Computed values

r²SCAN+U predicts that the barium gadolinium nickel oxide BaGd₂NiO₅ (Immm) has an isochoric specific heat at 298 K of 0.322 J/(g K). r²SCAN+rVV10 gives americium oxybromide (AmOBr) (P4/nmm) a mean phonon frequency of 191 cm-1, a Debye temperature of the mean phonon frequency of 366 K, a widest phonon gap of 118 cm-1, a zero point energy of 35.5 meV/atom and an isochoric specific heat at 298 K of 0.200 J/(g K).